Relaxed structures from a DFT study of the reaction Br* + H* → HBr(g) (recombinative desorption) at two top atoms that face each other across a trough (Ge-Br and Sn-H) on otherwise H-covered Ge(110)

They can include metastable forms and reference structures, such as a clean host or a free molecule. Learned potentials proposed many of the starting structures, and made any amorphous part.

A slab (BrGe59H23Sn), relaxed in r2SCAN+rVV10 with the first 24 atoms held:
84
Lattice="12.0007 0 0 0 11.3144 0 0 0 25" pbc="T T F"
H 0 0.889 6
H 4 0.889 6
H 8.001 0.889 6
H 2 3.354 6
H 6 3.354 6
H 10.001 3.354 6
H 0 6.546 6
H 4 6.546 6
H 8.001 6.546 6
H 2 9.011 6
H 6 9.011 6
H 10.001 9.011 6
Ge 0 0 7.257
Ge 4 0 7.257
Ge 8.001 0 7.257
Ge 2 4.243 7.257
Ge 6 4.243 7.257
Ge 10.001 4.243 7.257
Ge 0 5.657 7.257
Ge 4 5.657 7.257
Ge 8.001 5.657 7.257
Ge 2 9.9 7.257
Ge 6 9.9 7.257
Ge 10.001 9.9 7.257
Ge 0.002 1.412 9.24
Ge 3.998 1.41 9.244
Ge 8 1.413 9.233
Ge 2.001 2.826 9.237
Ge 5.999 2.824 9.233
Ge 10 2.825 9.233
Ge 0.005 7.074 9.234
Ge 3.998 7.076 9.235
Ge 7.998 7.081 9.23
Ge 2 8.491 9.245
Ge 5.998 8.488 9.238
Ge 10.003 8.482 9.232
Ge 2.001 4.24 11.229
Ge 6.005 4.249 11.215
Ge 9.992 4.26 11.208
Ge -0.001 5.656 11.221
Ge 4.002 5.655 11.223
Ge 7.996 5.674 11.221
Ge 6.001 9.896 11.235
Ge 10.001 9.891 11.224
Ge 3.999 11.307 11.242
Ge 8.005 11.308 11.218
Ge 11.998 11.308 11.232
Ge 1.999 9.89 11.256
Ge 4.011 1.41 13.233
Ge 8.015 1.421 13.194
Ge 11.974 1.434 13.203
Ge 1.998 2.811 13.214
Ge 6.011 2.82 13.189
Ge 9.992 2.859 13.196
Ge 4.005 7.078 13.218
Ge 8 7.078 13.224
Ge 11.995 7.056 13.22
Ge 6.004 8.498 13.243
Ge 10.005 8.489 13.226
Ge 1.991 8.464 13.255
Ge 4.012 5.555 15.128
Ge 8.007 0.013 15.17
Ge 11.878 0.11 15.231
Ge 1.974 4.227 15.195
Ge 6.04 4.22 15.177
Ge 9.995 4.259 15.19
Ge 11.996 5.639 15.2
Ge 8.003 5.65 15.196
Ge 6.043 9.938 15.208
Ge 9.977 9.939 15.183
Ge 4.112 0.073 15.271
Sn 1.975 9.933 15.43
H 8.021 0.915 16.418
H 11.725 1.068 16.427
H 6.016 3.337 16.436
H 9.984 3.349 16.432
H 0.006 6.537 16.45
H 9.985 9.057 16.446
H 4.245 1.04 16.461
H 2.006 3.344 16.455
H 7.985 6.535 16.454
H 6.09 9.064 16.469
H 1.856 8.974 16.845
Br 4.061 6.822 17.121
